{"compound": "WO(C2HO4)(C2O4)2(H2O)⁻ (aq)", "system": "pentagonal bipyramidal, singlet, ligand bound by 5 carboxyl O, protonated at carboxyl O; ligand, in any protonation state: oxalate", "method": "B3LYP-D4/C-PCM with 12 explicit outer waters", "average bond distance between W and the carboxyl O of the ligand [Å]": 2.077, "average W–O distance to the oxo ligands [Å]": 1.702, "average tungsten–water bond length [Å]": 2.059, "number of H-bonds donated by the solute to the outer waters": 3, "number of solute–outer water hydrogen bonds with the solute as acceptor": 7}